Simulation summary

At the r2SCAN level, H at the coincidence interface of Rh(111) with bcc Ta(110) (one solute atom per 0.75 nm², matched at 6:5 surface cells, rotated by 19.5°, Ta strained by -0.4% and -2.4%) (remark: not checked against measurements; an idealized interface, with no sites tried inside the Ta; the host has moments that may be an artifact; the conductor would break within itself first) shows a free-surface segregation energy from an interstitial site in bulk Rh (negative if bound) (solute on the Ta fracture surface) of -1.35 eV.